First-principles data

N2H4* → NH2NH* + H* on Ru(0001) already carrying 11.8 × 10¹⁴ F adatoms/cm², surface cell area 1.02 nm² by harmonic transition-state theory on RPBE//rev-vdW-DF2 (remark: the barrier may be too high, as the path starts above the reactants' lowest state) → log₁₀ of the forward rate constant kf (s⁻¹) at 200 °C -9.9, log₁₀ of the forward rate constant kf (s⁻¹) at 300 °C -5.9, log₁₀ of the forward rate constant kf (s⁻¹) at 400 °C -3.0, base-10 logarithm of the per-site reverse rate constant in s⁻¹ at 300 °C and unit coverages 3.0
SiHF2* dissociation to SiHF* + F* on the Ti5Si3(0001) surface exposing both Si and Ti by harmonic transition-state theory on rev-vdW-DF2 (remark: this method missed its lab check on barriers; the program warned about an electronic state; the barrier may be too low, as DFT didn't follow the whole path) → log₁₀ of the forward rate constant kf (s⁻¹) at 200 °C 8.7, log₁₀ of the forward rate constant kf (s⁻¹) at 300 °C 9.5, log₁₀ of the forward rate constant kf (s⁻¹) at 400 °C 10.0, base-10 logarithm of the per-site reverse rate constant in s⁻¹ at 300 °C and unit coverages 2.3